Calculated properties

At the HSE06 level, an added F atom (bonded to 1 Si at 1.59 Å; 0.7 Å into the amorphous SiO2 from the interface at the Si face (0001) of 4H-SiC) at a Si dangling bond (backed by three C) with added F (charge 0; 0.1 Å into the 4H-SiC from the interface at the Si face (0001) of 4H-SiC) in a stack of SiO2/4H-SiC stack with (0001) and (000-1) interfaces (remark: one small model of the interface) shows a fluorine partial atomic charge (IAO scheme, ground state) of -0.52 e.